With DFT (r2SCAN), we obtain for NNb (space group Fm-3m, #225) ((111)[-1-12] shear loading, all other σ_ij = 0) (remark: in r2SCAN the structure is unstable, or nearly so, even before it's strained) a distance between the Nb-N neighbours that the load stretches most (at 17.5% shear strain) of 2.356 Å, a distance between the Nb-N neighbours that the load stretches most (at 21% shear strain) of 2.392 Å, a distance between the Nb-N neighbours that the load stretches most (at 24.5% shear strain) of 2.429 Å, a distance between the Nb-N neighbours that the load stretches most (at 28% shear strain) of 2.471 Å, a distance between the Nb-N neighbours that the load stretches most (at 29.9% shear strain) of 2.498 Å and a distance between the Nb-N neighbours that the load stretches most (at 31.5% shear strain) of 2.521 Å.